Calculated properties

* m-Hf0.5Zr0.5O2 (001) slab in vacuum (P21/c, 6 cation layers), Hf and Zr in alternate planes, 2×1 cell, bare, doped with 1 N for O and 1 F for O per 53 Å² cell, dopants in the second cation layer at the face with the lower vacuum level before doping: r²SCAN+rVV10 (remark: not checked against measurements) distance between the closest pair of N and F atoms 3.85 Å, average change in bond vectors far from the dopants 0.01 Å